Calculations on hafnium at the aluminum position complexed with hafnium at the aluminum position in AlN (charge -1, spin 1/2, about Cs symmetry, nucleus: Al with 4 N at 1.85 to 1.91 Å, 3.34 Å from the atom with the most spin, mean of 2 alike) with DD-PBE0 on HSE06 geometries (remark: the isotropic part lacks core polarization) yield an a_iso(²⁷Al) of 4.32 MHz and a ²⁷Al anisotropic hyperfine constant b (A∥ = a + 2b) of 0.29 MHz.
Calculations on germanium at the aluminum position complexed with magnesium at the aluminum position in α-Al2O3 [R-3c, no. 167] (charge -1, spin 1/2, about C3 symmetry, nucleus: Al with 6 O at 1.84 to 1.99 Å, 3.5 Å from the atom with the most spin, mean of 3 alike) with HSE06 (remark: this charge is never the stable one; the isotropic part lacks core polarization) yield an a_iso(²⁷Al) of 6.45 MHz and a ²⁷Al anisotropic hyperfine constant b (A∥ = a + 2b) of 0.59 MHz.